First-principles data

Al(CH3)2Cl* dissociation to Al(CH3)2* and Cl* on the Al/Co-terminated CoAl(110) surface at a preadsorbed CH3 coverage of 6.6 nm⁻², 0.91 nm² surface supercell
functional: harmonic transition-state theory on r2SCAN+rVV10//rev-vdW-DF2
remark: the same calculation in rev-vdW-DF2 missed its lab check on clean surfaces' barriers; the layer rearranges into a higher form than its reference, and a lower one may exist; an adsorbed state may be short-lived; the barrier may be too high, as the path starts above the reactants' lowest state; the saddle has no imaginary mode on a rigid slab; the slab's lower magnetic state isn't used
lg(k_fwd/s⁻¹) at 200 °C: 2.6
lg(k_fwd/s⁻¹) at 300 °C: 4.4
lg(k_fwd/s⁻¹) at 400 °C: 5.6
base-10 logarithm of the per-site reverse rate constant in s⁻¹ at 300 °C and unit coverages: 6.6

Cl migration from CuCl* onto adsorbed Al(CH3CH(CH2)CH3)3, leaving Al(CH3CH(CH2)CH3)3Cl* and Cu*, at the Al/Cu-terminated η2-CuAl(001) surface with axes b < c < a
functional: harmonic transition-state theory on r2SCAN+rVV10//rev-vdW-DF2
remark: the same calculation in rev-vdW-DF2 missed its lab check on barriers; a pose with a barely broken bond is lower; only an estimate, as no saddle converged
log10 of the forward reaction rate per site in s⁻¹ at unit coverages and 200 °C: -5.2
log10 of the forward reaction rate per site in s⁻¹ at unit coverages and 300 °C: -2.2
log10 of the forward reaction rate per site in s⁻¹ at unit coverages and 400 °C: 0.0

reaction SiCl4* → SiCl3* + Cl* on Si-terminated PtSi(011) (axes b < a < c) precovered with 3.8 CH2CHCH2 per nm², 1.58 nm² surface supercell
functional: harmonic transition-state theory on RPBE//rev-vdW-DF2
remark: the barrier may be too high, as the path starts above the reactants' lowest state; the barrier may be too low, as DFT didn't follow the whole path; may be too fast, as any rise to the separated fragments isn't counted; the reactant is unbound in this method, so this means little
lg(k_fwd/s⁻¹) at 200 °C: 4.7
lg(k_fwd/s⁻¹) at 300 °C: 6.2
lg(k_fwd/s⁻¹) at 400 °C: 7.3

reaction Ru(PhEt)(chd)* → Ru(chd)* + PhEt* on Ru(10-15) precovered with 1.2 PhEt per nm², 1.69 nm² cell, PhEt: ethylbenzene, chd: 1,3-cyclohexadiene
functional: harmonic transition-state theory on RPBE//rev-vdW-DF2
remark: an adsorbate's ring lies on the surface, and has nearly left its metal; the saddle has no imaginary mode on a rigid slab; may be too fast, as any rise to the separated fragments isn't counted
lg(k_fwd/s⁻¹) at 200 °C: 11.7
lg(k_fwd/s⁻¹) at 300 °C: 11.9
lg(k_fwd/s⁻¹) at 400 °C: 12.1

the reaction Ir(C2H4)2(Cp)* + O* → Ir(cyclo[CCHCHCHCH])(C2H4)2* + OH* on Ir(100)
functional: harmonic transition-state theory on optB88-vdW//rev-vdW-DF2
remark: the same calculation in rev-vdW-DF2 missed its lab check on barriers; a lower minimum lies just before the saddle; DFT didn't follow the whole path
log10 of the forward reaction rate per site in s⁻¹ at unit coverages and 200 °C: 11.2
log10 of the forward reaction rate per site in s⁻¹ at unit coverages and 300 °C: 11.4
log10 of the forward reaction rate per site in s⁻¹ at unit coverages and 400 °C: 11.5

the reaction Ta(NH2)Cp(CO)2* → TaCp(NH)(CO)2* + H* on N-terminated ε-TaN(10-11)
functional: harmonic transition-state theory on r2SCAN+rVV10//rev-vdW-DF2
remark: the same calculation in rev-vdW-DF2 missed its lab check on barriers
lg(k_fwd/s⁻¹) at 200 °C: 10.3
lg(k_fwd/s⁻¹) at 300 °C: 10.6
lg(k_fwd/s⁻¹) at 400 °C: 10.9
base-10 logarithm of the per-site reverse rate constant in s⁻¹ at 300 °C and unit coverages: -0.6

SiH2I2* dissociation to SiH2I* + I* on the (10-12) face of Si-terminated TaSi2 carrying 7.9 CH3O per nm², 1.53 nm² surface supercell
functional: harmonic transition-state theory on r2SCAN+rVV10//rev-vdW-DF2
remark: the same calculation in rev-vdW-DF2 missed its lab check on clean surfaces' barriers; the surface itself rearranges; the layer rearranges into a lower form than its reference; an adsorbed state may be short-lived; it may split as it lands; the layer has a lower arrangement that the search missed; counts from the reactant's rearranged layer; the top may be too high, as its layer is in a higher form than the reactant's; the search may have missed a lower arrangement of the layer; may include a further rebuilding of the surface; the barrier may be far too high, as the top wasn't joined to the reactant; no saddle, as the path falls straight to the products; further bonds break past the saddle
lg(k_fwd/s⁻¹) at 200 °C: -1.4
lg(k_fwd/s⁻¹) at 300 °C: 0.8
lg(k_fwd/s⁻¹) at 400 °C: 2.4

reaction Ti(CH3CH(CH3)O)2* → Ti(CH3CH(CH3)O)* + CH3CH(CH3)O* on Si/Ti-terminated C54-TiSi2(131) (axes a < b < c)
functional: harmonic transition-state theory on RPBE//rev-vdW-DF2
lg(k_fwd/s⁻¹) at 200 °C: 0.9
lg(k_fwd/s⁻¹) at 300 °C: 3.1
lg(k_fwd/s⁻¹) at 400 °C: 4.7
base-10 logarithm of the per-site reverse rate constant in s⁻¹ at 300 °C and unit coverages: 10.0

SiHCl3(ads) → SiCl3(ads) + H(ads) on the Rh(100) surface
functional: harmonic transition-state theory on r2SCAN+rVV10//rev-vdW-DF2
remark: the same calculation in rev-vdW-DF2 missed its lab check on barriers; it probably has a faster way to split; the saddle is mainly another motion than the bond's breaking
lg(k_fwd/s⁻¹) at 200 °C: 10.1
lg(k_fwd/s⁻¹) at 300 °C: 10.4
lg(k_fwd/s⁻¹) at 400 °C: 10.7
base-10 logarithm of the per-site reverse rate constant in s⁻¹ at 300 °C and unit coverages: -8.0
common logarithm of the reaction probability per molecule striking the surface from the gas at 300 °C: 0.0

step in which adsorbed Ti(CH3)Cl3 and adsorbed AlH3 react to give adsorbed Ti(CH3)Cl2 and adsorbed AlH3Cl on Al-terminated Al3Ti(110)
functional: harmonic transition-state theory on r2SCAN+rVV10//rev-vdW-DF2
remark: the same calculation in rev-vdW-DF2 missed its lab check on barriers
log10 of the forward reaction rate per site in s⁻¹ at unit coverages and 200 °C: 5.2
log10 of the forward reaction rate per site in s⁻¹ at unit coverages and 300 °C: 6.6
log10 of the forward reaction rate per site in s⁻¹ at unit coverages and 400 °C: 7.6

Ti(CH2)Cl3* → TiCl3* + CH2* on Si/Ti-terminated Ti5Si3(0001)
functional: harmonic transition-state theory on rev-vdW-DF2
remark: this method missed its lab check on barriers; the program warned about an electronic state
lg(k_fwd/s⁻¹) at 200 °C: 11.7
lg(k_fwd/s⁻¹) at 300 °C: 12.0
lg(k_fwd/s⁻¹) at 400 °C: 12.2
base-10 logarithm of the per-site reverse rate constant in s⁻¹ at 300 °C and unit coverages: -0.7

the reaction AlH3* + NiCl2* → AlH3Cl* + NiCl* on Al-terminated Ni2Al3(10-11)
functional: harmonic transition-state theory on r2SCAN+rVV10//rev-vdW-DF2
remark: the same calculation in rev-vdW-DF2 missed its lab check on barriers
log10 of the forward reaction rate per site in s⁻¹ at unit coverages and 200 °C: 5.8
log10 of the forward reaction rate per site in s⁻¹ at unit coverages and 300 °C: 7.1
log10 of the forward reaction rate per site in s⁻¹ at unit coverages and 400 °C: 8.0
base-10 logarithm of the per-site reverse rate constant in s⁻¹ at 300 °C and unit coverages: 7.0

reaction MoH2Cp2* → MoH2(cyclo[CCHCHCHCH])(Cp)* + H* on Si-terminated tetragonal MoSi2(112) precovered with 4.8 CH3 per nm², 1.65 nm² surface supercell
functional: harmonic transition-state theory on r2SCAN+rVV10//rev-vdW-DF2
remark: the same calculation in rev-vdW-DF2 missed its lab check on clean surfaces' barriers; may be too fast, as any rise to the separated fragments isn't counted
lg(k_fwd/s⁻¹) at 200 °C: -4.3
lg(k_fwd/s⁻¹) at 300 °C: -1.5
lg(k_fwd/s⁻¹) at 400 °C: 0.4
base-10 logarithm of the reaction probability per incident gas molecule at 300 °C, if not blocked by the layer: -14.8

surface reaction TaCl(a) → Ta(a) + Cl(a) over Al-terminated Al3Ta(110) precovered by Al at 17.2 per nm², 1.4 nm² surface supercell
functional: harmonic transition-state theory on r2SCAN+rVV10//rev-vdW-DF2
remark: the same calculation in rev-vdW-DF2 missed its lab check on clean surfaces' barriers; the surface itself rearranges; a lower path, on which other bonds change too, may exist
lg(k_fwd/s⁻¹) at 200 °C: -3.4
lg(k_fwd/s⁻¹) at 300 °C: -0.6
lg(k_fwd/s⁻¹) at 400 °C: 1.5

the reaction CoCp2* + O* → Co(Cp)* + cyclo[CH(O)CHCHCHCH]* on Co(0001)
functional: harmonic transition-state theory on RPBE//rev-vdW-DF2
remark: only an estimate, as no saddle converged
log10 of the forward reaction rate per site in s⁻¹ at unit coverages and 200 °C: -4.8
log10 of the forward reaction rate per site in s⁻¹ at unit coverages and 300 °C: -1.8
log10 of the forward reaction rate per site in s⁻¹ at unit coverages and 400 °C: 0.3
base-10 logarithm of the per-site reverse rate constant in s⁻¹ at 300 °C and unit coverages: 2.2

dissociation of adsorbed cyclo[CH2CH2CH2CHCH] into adsorbed cyclo[CH2CH2CHCHCH] and adsorbed H on the Ni/Si-terminated NiSi(010) slab (axis convention b < a < c)
functional: harmonic transition-state theory on RPBE//rev-vdW-DF2
remark: the saddle has no imaginary mode on a rigid slab; the barrier may be too low, as DFT didn't follow the whole path
lg(k_fwd/s⁻¹) at 200 °C: -0.6
lg(k_fwd/s⁻¹) at 300 °C: 1.6
lg(k_fwd/s⁻¹) at 400 °C: 3.1
base-10 logarithm of the per-site reverse rate constant in s⁻¹ at 300 °C and unit coverages: 4.9
common logarithm of the reaction probability per molecule striking the surface from the gas at 300 °C: -9.8

the reaction Ni(dmap)2* → Ni(dmap)* + dmap* on Al/Ni-terminated NiAl(110) precovered with 21.9 Ni per nm², 1.64 nm² cell, dmap: 1-dimethylamino-2-propoxide
functional: harmonic transition-state theory on r2SCAN+rVV10//rev-vdW-DF2
remark: the same calculation in rev-vdW-DF2 missed its lab check on clean surfaces' barriers; may include the slab's own magnetism; the program warned about an electronic state; DFT didn't follow the whole path; may be too fast, as any rise to the separated fragments isn't counted
lg(k_fwd/s⁻¹) at 200 °C: 6.3
lg(k_fwd/s⁻¹) at 300 °C: 7.5
lg(k_fwd/s⁻¹) at 400 °C: 8.3
common logarithm of the reaction probability per molecule striking the surface from the gas at 300 °C: 0.0

reaction Ru(Me-amd)* → Ru(CH3NC(CH3)NCH2)* + H* on Al/Ru-terminated RuAl(110), Me-amd: N,N'-dimethylacetamidinate
functional: harmonic transition-state theory on RPBE//rev-vdW-DF2
lg(k_fwd/s⁻¹) at 200 °C: -2.2
lg(k_fwd/s⁻¹) at 300 °C: 0.0
lg(k_fwd/s⁻¹) at 400 °C: 1.5
base-10 logarithm of the per-site reverse rate constant in s⁻¹ at 300 °C and unit coverages: 2.0

the reaction Al(CH3)2Cl* → Al(CH3)Cl* + CH3* on Al-terminated θ-CuAl2(001) precovered with 2.2 Me-amd per nm², 1.83 nm² cell, Me-amd: N,N'-dimethylacetamidinate
functional: harmonic transition-state theory on rev-vdW-DF2
remark: this method missed its lab check on clean surfaces' barriers; the layer rearranges into a lower form than its reference; the layer has a lower arrangement that the search missed; the barrier may be too high, as the path starts above the reactants' lowest state; counts from the reactant's rearranged layer; the top may be too high, as its layer is in a higher form than the reactant's; may be too fast, as any rise to the separated fragments isn't counted
lg(k_fwd/s⁻¹) at 200 °C: 1.7
lg(k_fwd/s⁻¹) at 300 °C: 3.6
lg(k_fwd/s⁻¹) at 400 °C: 4.9

reaction Al(CH3)3* → Al(CH3)2* + CH3* on Al-terminated γ-TiAl(110) precovered with 8.8 CH3 per nm², 1.37 nm² surface supercell
functional: harmonic transition-state theory on optB88-vdW//rev-vdW-DF2
remark: the same calculation in rev-vdW-DF2 missed its lab check on clean surfaces' barriers; the surface itself rearranges; an adsorbed state may be short-lived; it may split as it lands; the layer has a lower arrangement that the search missed; the saddle has no imaginary mode on a rigid slab; the layer rearranges into a higher form than its reference, and a lower one may exist; the search may have missed a lower arrangement of the layer; may include a further rebuilding of the surface; the layer is metastable; may be too fast, as any rise to the separated fragments isn't counted
lg(k_fwd/s⁻¹) at 200 °C: -18.0
lg(k_fwd/s⁻¹) at 300 °C: -13.3
lg(k_fwd/s⁻¹) at 400 °C: -10.0

reaction of adsorbed MoO2Cl2 with adsorbed Al to give adsorbed MoO2Cl and adsorbed AlCl on Mo(321) pre-covered with 5.4 Al atoms per nm², 1.11 nm² surface supercell
functional: harmonic transition-state theory on r2SCAN+rVV10//rev-vdW-DF2
remark: the same calculation in rev-vdW-DF2 missed its lab check on clean surfaces' barriers; it may split as it lands; may be too fast, as any rise to the separated fragments isn't counted
log10 of the forward reaction rate per site in s⁻¹ at unit coverages and 200 °C: 7.4
log10 of the forward reaction rate per site in s⁻¹ at unit coverages and 300 °C: 8.3
log10 of the forward reaction rate per site in s⁻¹ at unit coverages and 400 °C: 9.0

IrF6(ads) → IrF5(ads) + F(ads) on Si-terminated IrSi(011), axes b < a < c, at an I precoverage of 7.6 nm⁻², 1.57 nm² surface supercell
functional: harmonic transition-state theory on RPBE//rev-vdW-DF2
remark: the layer rearranges into a higher form than its reference, and a lower one may exist; may be too fast, as any rise to the separated fragments isn't counted
lg(k_fwd/s⁻¹) at 200 °C: 11.4
lg(k_fwd/s⁻¹) at 300 °C: 11.6
lg(k_fwd/s⁻¹) at 400 °C: 11.7

the reaction CH2C(CH2)N* → CH2CN* + CH2* on Hf/N-terminated HfN(100)
functional: harmonic transition-state theory on RPBE//rev-vdW-DF2
lg(k_fwd/s⁻¹) at 200 °C: 0.0
lg(k_fwd/s⁻¹) at 300 °C: 2.4
lg(k_fwd/s⁻¹) at 400 °C: 4.1
base-10 logarithm of the per-site reverse rate constant in s⁻¹ at 300 °C and unit coverages: 3.9

splitting of adsorbed SiF4 into adsorbed SiF3 and one fluorine adatom on Si-terminated Mo3Si(110) with silicon predeposited at an areal density of 14.8 atoms/nm², 1.35 nm² surface supercell
functional: harmonic transition-state theory on r2SCAN+rVV10//rev-vdW-DF2
remark: the same calculation in rev-vdW-DF2 missed its lab check on clean surfaces' barriers; the layer has a lower arrangement that the search missed
lg(k_fwd/s⁻¹) at 200 °C: -1.7
lg(k_fwd/s⁻¹) at 300 °C: 0.6
lg(k_fwd/s⁻¹) at 400 °C: 2.3
common logarithm of the reaction probability per molecule striking the surface from the gas at 300 °C: -11.9